Simulation summary

Within PBEsol, a single Fe adatom on Ru(0001) (remark: the same calculation in r2SCAN+rVV10 missed its lab check on metal adatoms) is found to have an energy of adsorption from the free atom (negative for stable adsorption) of -4.885 eV.
a single Bi atom adsorbed on Cu(110) was studied in PBEsol (remark: the same calculation in r2SCAN+rVV10 missed its lab check on metal adatoms), where its energy of adsorption from the free atom (negative for stable adsorption) equals -4.073 eV.
a single Pt atom adsorbed on Mo(211) was studied in r2SCAN+rVV10 (remark: this method missed its lab check on metal adatoms; the slab's magnetism may be an artefact), where its energy of adsorption from the free atom (negative for stable adsorption) equals -6.984 eV.
a single Pt adatom on Pt(111) with a quarter monolayer of S was studied in RPBE (remark: the same calculation in r2SCAN+rVV10 missed its lab check on metal adatoms; the added element's arrangement is assumed), where its energy of adsorption from the free atom (negative for stable adsorption) equals -3.394 eV.
a single Sb atom adsorbed on Ni(111) was studied in RPBE (remark: not checked against measurements), where its energy of adsorption from the free atom (negative for stable adsorption) equals -3.458 eV.
a lone Ni atom adsorbed on W(110) with both in-plane lattice constants expanded by 1.5% was studied in PBEsol (remark: the same calculation in r2SCAN+rVV10 missed its lab check on metal adatoms), where its energy of adsorption from the free atom (negative for stable adsorption) equals -5.485 eV.